Simulation summary

| Crystal | Symmetry | Theory | Cohesive energy correction ΔE_coh from diffusion quantum Monte Carlo [eV per atom] |
|---|---|---|---|
| chlorine pentafluoride (ClF5) | I4, #79 | diffusion Monte Carlo on cohesion (with LDA's fixed nodes, against r²SCAN) | -0.31 |
| Ca10(PO4)6S | P-3, #147 | diffusion Monte Carlo on cohesion (with LDA's fixed nodes, against r²SCAN) | -0.12 |
| B4AsP3 | P-43m | diffusion Monte Carlo on cohesion (with LDA's fixed nodes, against r²SCAN+rVV10) | -0.20 |
| magnesium orthotellurate (Mg3TeO6) | R-3, #148 | diffusion Monte Carlo on cohesion (with LDA's fixed nodes, against r²SCAN) | -0.19 |
| MgSiF6 | R-3 | diffusion Monte Carlo on cohesion (with LDA's fixed nodes, against r²SCAN+rVV10) | -0.03 |
| LiBe4N3 | R-3m | diffusion Monte Carlo on cohesion (with LDA's fixed nodes, against r²SCAN) | -0.16 |
| SrScSiBO6 | P2_1/c, #14 | diffusion Monte Carlo on cohesion (with LDA's fixed nodes, against r²SCAN) | -0.03 |
| BaAl2I8 | P-4n2 | diffusion Monte Carlo on cohesion (with LDA's fixed nodes, against r²SCAN) | 0.04 |
| Cs4SiBr3 | P-42m, #111 | diffusion Monte Carlo on cohesion (with LDA's fixed nodes, against r²SCAN) | 0.11 |
| Ca2C2Te | R-3m, #166 | diffusion Monte Carlo on cohesion (with LDA's fixed nodes, against r²SCAN) | 0.03 |
| Rb2TeI6 | Fm-3m | diffusion Monte Carlo on cohesion (with LDA's fixed nodes, against r²SCAN+rVV10) | -0.13 |
| Be3As2 | Ia-3 | diffusion Monte Carlo on cohesion (with LDA's fixed nodes, against r²SCAN) | -0.29 |
| B6S | R-3m, #166 | diffusion Monte Carlo on cohesion (with LDA's fixed nodes, against r²SCAN+rVV10) | -0.28 |
| YBO3 | Pnma | diffusion Monte Carlo on cohesion (with LDA's fixed nodes, against r²SCAN) | 0.10 |
| Al2O3 | Pbcn | diffusion Monte Carlo on cohesion (with LDA's fixed nodes, against r²SCAN) | 0.00 |
| strontium bromide (SrBr2) | P4_2/mnm, #136 | diffusion Monte Carlo on cohesion (with LDA's fixed nodes, against r²SCAN) | 0.04 |